Within DFT-PBEsol, Au (space group Fm-3m) (+1.5% uniaxial strain along [111], other dimensions held) is found to have a ρλ perpendicular to the c-axis of 8.382 10⁻¹⁶ Ω m², a ρλ along the c-axis of 8.516 10⁻¹⁶ Ω m², an elastic strain energy of 2.040 meV atom⁻¹ and a uniaxial stress (+ tensile, − compressive) of 2.737 GPa.
PdIn$_{2}$ (space group No. 140) (-0.8% equibiaxial strain in (100)) was studied in DFT-HSE06, where its D(E) averaged from about 0.2 eV below to about 0.2 eV above E$_{F}$ equals 0.322 states/eV per atom.